{"formula": "silicon", "case": "Ag_Si defect, charge state +1", "xc": "r²SCAN", "remark": "rough, as its electronic state depends on the k-points", "displacement of Ag from the lattice site [Å]": 0.11}